{"formula": "LaBi3Fe4O12", "sg": "Pm, no. 6", "xc": "r2SCAN+U", "volume per atom [Å^3/atom]": 12.1}
{"formula": "Th2N2Te", "sg": "I4/mmm", "xc": "r2SCAN meta-GGA", "K/μ": 2.04, "longitudinal wave speed cL [km s⁻¹]": 3.88, "speed of sound (transverse waves) [km s⁻¹]": 2.11, "average sound speed v_avg [km s⁻¹]": 2.35, "T_Debye [K]": 249, "minimum lattice thermal conductivity [W m-1 K-1]": 0.57}
{"formula": "VPd3Pt2", "sg": "Cmmm, no. 65", "xc": "r2SCAN+SOC", "V orbital moment for magnetization along the c axis [μ_B]": 0.059, "Pt orbital moment for magnetization along the c axis [μ_B]": 0.049, "V orbital magnetic moment (spin quantization axis along b) [μ_B]": 0.015, "Pt orbital magnetic moment (spin quantization axis along b) [μ_B]": 0.054}
{"formula": "SrMgPt2Sn", "sg": "I-4m2, no. 119", "xc": "r2SCAN meta-GGA", "elastic tensor component C11 [GPa]": 114, "elastic tensor component C12 [GPa]": 70.1, "elastic tensor component C13 [GPa]": 79.9, "elastic tensor component C33 [GPa]": 145, "elastic tensor component C44 [GPa]": 30.3, "elastic tensor component C66 [GPa]": 29.2}